Calculated properties

With rev-vdW-DF2 with HSE06 band edges, we obtain for the Bi(Pb) defect in galena (lead(II) sulfide) (space group Fm-3m, no. 225) (using elemental reference phases for the atomic chemical potentials) (remark: not checked against measurements) a midgap formation energy of 0.49 eV and a most stable charge state with the Fermi level at midgap of 1 e.